DFT results

vacuum-separated Hf0.5Zr0.5O2 (111) slab containing 8 cation planes and constructed from the non-centrosymmetric orthorhombic structure (space group Pca2_1), polar axis: c, ordering: alternate Hf and Zr planes, adsorbate loading per face: 4 H2O per 45 Å²; r²SCAN+rVV10 (remark: not checked against measurements); separation of cation layers 7 and 8 (layer 1 at the face with positive polarization charge): 2.955 angstrom
vacuum-separated HfO2 (011) slab containing 8 cation planes and constructed from the non-centrosymmetric orthorhombic structure (space group Pca2_1), polar axis along c, under +1.5% biaxial strain, 1 OH⁻ adsorbed on the positive surface and 1 H⁺ on the negative surface per 38 Å² cell; r²SCAN+rVV10 (remark: not checked against measurements); separation of cation layers 7 and 8 (layer 1 at the face with positive polarization charge): 1.556 angstrom